Simulation summary

Q: What does WC give for the (100) face of orthorhombic ZnP2 [Pna21] (film thickness 9.2 Å) (remark: doubtful: it includes the strain energy of another functional's geometry)?
A: The surface energy γ is 0.64 J/m2.

Task: estimate the LDA result for the (001) face of orthorhombic InSc3N4 [Pmmn] (film thickness 12.7 Å) (remark: doubtful: it includes the strain energy of another functional's geometry).
Answer: surface energy γ 2.06 J/m2

Q: What does HSE06 give for the (110) face of monoclinic SnInI3 [C2/m] (film thickness 12.9 Å)?
A: The surface energy γ is 0.08 J/m2.

Q: What does HSE06 give for the (110) face of orthorhombic Ag2AuPt [Pmm2] (film thickness 6.9 Å) (remark: doubtful: it includes the strain energy of another functional's geometry)?
A: The surface energy γ is 0.95 J/m2.

Task: estimate the r2SCAN+SOC result for the (110) surface of LaPt [Fm-3m] (16.8 Å film).
Answer: surface energy γ 1.08 J/m2

Q: What does SevenNet-l3i5 (machine-learned potential) give for the (100) face of tetragonal ZnLaAs2 [P4/nmm] (film thickness 8.1 Å)?
A: The surface energy γ is 0.55 J/m2.

Task: estimate the r²SCAN result for the (100) face of monoclinic Zn6Cu2Mn [C2/m] (film thickness 10.5 Å) (remark: not the ground state).
Answer: surface energy γ 1.23 J/m2

Q: What does HSE06 give for the (100) surface of In2Ga3As2Sb3 [Imm2] (8.6 Å film) (remark: doubtful: it includes the strain energy of another functional's geometry)?
A: The surface energy γ is 0.48 J/m2.

Q: What does LDA give for the (100) face of tetragonal InMgCa [P4/nmm] (film thickness 13.3 Å) (remark: doubtful: it includes the strain energy of another functional's geometry)?
A: The surface energy γ is 0.82 J/m2.

Task: estimate the vdW-DF result for the (0001) face of rhombohedral SnPd2Ti2 [R-3m] (film thickness 14.2 Å) (remark: doubtful: it includes the strain energy of another functional's geometry).
Answer: surface energy γ 1.59 J/m2

Task: estimate the PET-MAD-S 1.6 (machine-learned potential) result for the (110) face of tetragonal GaNbHf2 [P4/mmm] (film thickness 12.1 Å).
Answer: surface energy γ 1.96 J/m2

Q: What does r2SCAN+SOC give for the (001) face of monoclinic Hf2Sc3N4 [C2/m] (film thickness 6.7 Å) (remark: doubtful: it includes the strain energy of another functional's geometry)?
A: The surface energy γ is 2.17 J/m2.